First-principles data

Zr2ZnAl3 [R-3m] / r2SCAN / electronic density of states near the Fermi level (within about 0.2 eV) 0.487 states/eV per atom
L12 Cu3Al [Pm-3m] / LAK / electronic density of states near the Fermi level (within about 0.2 eV) 0.291 states/eV per atom / mean magnitude of the group velocity on the Fermi surface 10.92 10⁵ m/s
Ta2CoRu5 [I4/mmm], at 6 GPa / LDA / electronic density of states near the Fermi level (within about 0.2 eV) 1.032 states/eV per atom
K2WOCl5 [I4mm] / BLYP / electronic density of states near the Fermi level (within about 0.2 eV) 0.418 states/eV per atom
MoVSi [P4/nmm] / LDA / electronic density of states near the Fermi level (within about 0.2 eV) 0.685 states/eV per atom
SrCaPt2Ga [Imm2], -1.5% biaxial strain in the (010) plane, other dimensions held / HSE06 / electronic density of states near the Fermi level (within about 0.2 eV) 0.281 states/eV per atom / elastic strain energy 5.801 meV/atom / average in-plane stress (tensile positive) -2.796 GPa
Ag2Ga2Se3Te [R3m] / r²SCAN+D3(BJ) / electronic density of states near the Fermi level (within about 0.2 eV) 0.425 states/eV per atom
zirconium digermanide [Cmcm] / HSE06 / electronic density of states near the Fermi level (within about 0.2 eV) 0.225 states/eV per atom